Computed values

α-cristobalite SiO2(101) with 4.9 OCH3 per nm², reaction OMe* + SiMe3(NMe2) → NMe2* + SiMe3(OMe) (SiMe3(NMe2) = (dimethylamino)trimethylsilane), 1.63 nm² cell by optB88-vdW//r2SCAN+rVV10 (remark: r2SCAN+rVV10 missed its lab check on barriers) => saddle-point energy relative to the isolated reactants 1.19 eV